Simulation summary

* Zr6CuBi2 in No. 189: DFT (r2SCAN) percent change of axes for 1 percent of volume (a) 0.29, percent change of axes for 1 percent of volume (c) 0.42
* Zr6NiGa2 in No. 189: DFT (r2SCAN) percent change of axes for 1 percent of volume (a) 0.32, percent change of axes for 1 percent of volume (c) 0.36
* As2Se2S in No. 12: r²SCAN+rVV10 percent change of axes for 1 percent of volume (a) 0.64, percent change of axes for 1 percent of volume (b) 0.03, percent change of axes for 1 percent of volume (c) 0.32
* Sc4InN3 in No. 194: DFT (r2SCAN) percent change of axes for 1 percent of volume (a) 0.31, percent change of axes for 1 percent of volume (c) 0.38